Relaxed structures from a DFT study of an N dangling bond (backed by three Ga) near the interface of SiO2 on the polar faces of GaN

They can include metastable forms and reference structures, such as a clean host or a free molecule. Learned potentials proposed many of the starting structures, and made any amorphous part.

A reaction's end (Ga79H7N75O73Si33, charge +1), relaxed in r2SCAN:
267
Lattice="11.4786 0 0 -0.4415 11.4701 0 0.483 -0.349 25.1699" pbc="T T T"
N 2.277 8.864 0.435
N 8.444 7.218 0.509
N 3.214 5.744 0.648
N 4.605 11.112 0.592
N 9.352 4.197 0.693
N 6.221 4.904 0.741
N 0.1 6.485 0.696
N 5.403 8.04 0.671
N 1.859 0.45 0.849
N 10.685 9.565 0.841
N 10.305 1.2 0.908
N 7.193 1.936 0.901
N 0.964 3.479 0.873
N 7.719 10.368 0.85
N 4.082 2.708 1.047
Ga 1.863 7.067 1.238
Ga 4.056 9.357 1.208
Ga 3.706 0.868 1.274
Ga 7.994 5.45 1.265
Ga 4.972 6.233 1.349
Ga 10.238 7.74 1.254
Ga 7.189 8.566 1.327
Ga 1.001 10.081 1.336
Ga 6.756 0.122 1.387
Ga 8.97 2.445 1.439
Ga 2.74 4.013 1.371
Ga 11.088 4.758 1.365
Ga 0.551 1.705 1.51
Ga 5.857 3.186 1.479
Ga 9.446 10.901 1.505
N 1.885 7.053 3.227
N 10.238 7.782 3.244
N 4.076 9.328 3.209
N 6.742 0.131 3.344
N 3.664 0.902 3.308
N 2.754 3.991 3.34
N 11.127 4.737 3.321
N 8.043 5.508 3.25
N 4.969 6.273 3.293
N 7.177 8.547 3.278
N 1.006 10.075 3.29
N 0.569 1.684 3.427
N 8.942 2.449 3.39
N 5.856 3.206 3.418
N 9.406 10.856 3.425
Ga 3.203 5.786 3.927
Ga 0.107 6.534 3.9
Ga 8.494 7.271 3.936
Ga 5.401 8.064 3.916
Ga 2.337 8.821 3.924
Ga 4.535 11.087 3.944
Ga 1.897 0.382 3.958
Ga 10.273 1.178 4.031
Ga 7.18 1.91 3.999
Ga 4.071 2.691 3.975
Ga 0.981 3.485 3.98
Ga 9.357 4.252 3.964
Ga 6.299 5.014 3.964
Ga 10.726 9.546 3.952
Ga 7.624 10.324 3.974
N 1.89 0.387 5.913
N 7.162 1.924 5.937
N 4.067 2.699 5.933
N 0.993 3.47 5.918
N 9.36 4.252 5.914
N 6.291 5.008 5.915
N 3.217 5.765 5.88
N 0.117 6.529 5.874
N 8.493 7.283 5.898
N 5.414 8.055 5.888
N 2.341 8.83 5.887
N 10.736 9.562 5.903
N 7.624 10.329 5.928
N 4.532 11.098 5.912
N 10.276 1.169 5.974
Ga 8.928 2.458 6.538
Ga 5.847 3.222 6.55
Ga 2.745 3.998 6.549
Ga 11.138 4.739 6.524
Ga 1.895 7.043 6.496
Ga 10.258 7.796 6.537
Ga 9.404 10.823 6.55
Ga 6.744 0.135 6.565
Ga 3.644 0.9 6.553
Ga 0.587 1.677 6.561
Ga 8.042 5.516 6.59
Ga 4.973 6.278 6.563
Ga 7.177 8.552 6.57
Ga 4.102 9.316 6.567
Ga 1.006 10.083 6.571
N 1.925 7.043 8.429
N 6.756 0.138 8.522
N 3.638 0.903 8.504
N 0.602 1.669 8.518
N 8.912 2.453 8.464
N 5.837 3.227 8.497
N 2.715 4.008 8.494
N 11.137 4.713 8.471
N 4.98 6.271 8.532
N 10.256 7.797 8.491
N 7.189 8.556 8.535
N 4.122 9.316 8.541
N 1.01 10.092 8.549
N 9.427 10.809 8.498
N 8.025 5.509 8.553
Ga 10.261 1.172 9.016
Ga 0.152 6.52 8.992
Ga 7.157 1.947 9.135
Ga 4.047 2.726 9.066
Ga 9.365 4.219 9.128
Ga 2.331 8.798 9.137
Ga 4.54 11.131 9.131
Ga 1.903 0.397 9.231
Ga 0.971 3.456 9.186
Ga 6.259 4.982 9.24
Ga 3.209 5.77 9.172
Ga 8.504 7.284 9.201
Ga 5.454 8.028 9.208
Ga 10.741 9.543 9.21
Ga 7.666 10.34 9.172
N 10.229 1.184 10.892
N 0.224 6.521 10.861
N 3.984 2.758 10.951
N 7.12 1.955 11.083
N 9.355 4.206 11.065
N 3.224 5.762 11.104
N 2.37 8.799 11.088
N 7.735 10.366 11.12
N 4.531 11.15 11.114
N 0.899 3.428 11.212
N 6.215 4.952 11.249
N 8.505 7.27 11.178
N 5.48 8.049 11.229
N 1.926 0.407 11.285
N 10.789 9.486 11.251
Ga 4.125 9.34 11.492
Ga 11.102 4.84 11.605
Ga 6.797 0.159 11.713
Ga 0.427 1.567 11.716
Ga 8.918 2.416 11.668
Ga 5.719 3.117 11.737
Ga 10.344 7.595 11.674
Ga 9.533 10.907 11.684
Ga 3.746 1.046 11.752
Ga 2.716 3.993 11.79
Ga 8.015 5.448 11.77
Ga 1.891 7.004 11.763
Ga 7.267 8.618 11.899
Ga 1.092 10.037 11.923
Ga 4.92 6.264 11.962
O 10.64 6.048 13.05
O 10.966 0.335 13.184
O 4.878 2.046 13.212
H 2.732 3.942 13.32
H 1.684 6.931 13.282
O 8.939 1.992 13.43
O 6.641 -0.159 13.454
O 8.191 5.306 13.557
O 7.393 8.94 13.691
O 1.49 9.778 13.663
O 4.818 6.344 13.784
Si 9.613 5.581 14.242
Si 9.828 0.933 14.257
Si 7.072 10.362 14.417
O 8.506 11.121 14.743
Si 4.968 2.429 14.82
O 6.076 3.634 14.867
O 3.192 8.076 14.858
Si 2.405 9.49 14.946
O 10.155 4.248 14.951
O 3.555 10.645 14.989
Si 3.953 6.669 15.113
O 3.522 2.928 15.341
O 2.826 5.494 15.327
O 9.64 6.833 15.268
O 10.592 1.685 15.466
O 0.994 3.509 15.689
O 6.11 10.253 15.733
O 5.435 1.207 15.756
Si 10.905 3.211 15.935
Si 2.502 4.032 15.95
O 7.395 5.838 16.027
Si 4.744 11.089 16.007
Si 6.795 4.312 16.16
O 1.556 9.517 16.306
Si 8.54 6.947 16.436
O 4.807 6.797 16.524
O 7.916 3.288 16.705
O 8.203 8.524 16.651
O 10.526 9.855 16.866
O 5.635 4.451 17.29
O 10.364 3.363 17.47
O 2.63 4.123 17.538
Si 0.519 9.575 17.518
Si 9.041 9.644 17.491
O 4.232 10.825 17.521
O 8.144 10.978 17.681
Si 5.297 5.947 17.844
O 9.144 6.474 17.861
Si 8.835 3.207 18.048
O 0.553 8.166 18.338
O 0.948 10.792 18.522
O 6.629 6.444 18.671
O 8.603 1.823 18.832
Si 2.785 4.879 18.94
O 4.092 5.841 18.91
Si 8.04 0.32 18.992
O 9.381 9.18 19.014
Si 4.905 -0.162 19.051
O 6.45 0.281 19.139
O 8.369 4.369 19.088
Si 8.159 5.979 19.056
O 4.034 1.178 19.347
O 1.503 5.813 19.254
Si 1.018 7.308 19.634
Si 1.202 -0.115 20.037
O 2.976 3.676 19.99
O 4.058 10.075 20.058
O 1.629 1.438 20.228
Si 3.118 2.109 20.31
O 2.275 8.079 20.305
O 8.166 11.076 20.341
Si 9.446 10.098 20.356
O 8.618 6.626 20.456
O 10.71 11.099 20.461
O 11.252 7.127 20.677
Si 2.874 9.424 20.972
O 1.704 10.537 21.063
Si 9.785 7.365 21.302
O 9.503 8.953 21.484
O 3.839 2.149 21.767
O 5.585 0.2 22.28
O 3.231 9.046 22.526
O 9.666 6.754 22.832
Si 4.77 1.45 22.863
O 4.974 4.619 23.355
O 5.763 8.997 23.364
O 11.053 4.565 23.534
O 2.339 5.144 23.451
O 1.109 7.63 23.474
O 9.77 2.216 23.617
O 8.331 4.374 23.611
O 1.143 1.2 23.735
O 6.981 6.592 23.651
O 7.814 -0.207 23.834
O 5.842 2.271 23.803
H 2.896 3.156 23.751
O 4.268 6.991 23.792
Si 2.241 8.703 23.787
O 8.33 8.662 23.827
Ga 5.629 10.728 23.761
O 9.931 10.66 23.83
O 3.742 0.665 23.899
Ga 0.736 5.894 23.895
Si 8.534 7.08 23.939
O 1.451 10.131 23.907
Si 9.768 3.758 24.037
Ga 6.566 4.065 23.979
Si 3.79 5.446 24.008
Ga 10.867 0.902 24.1
Si 5.746 7.602 24.064
Si 2.252 0.187 24.256
H 3.32 2.84 24.275
Si 8.463 10.191 24.252
H 7.666 1.542 25.046
H 1.429 3.051 25.024
H 11.128 9.348 24.995
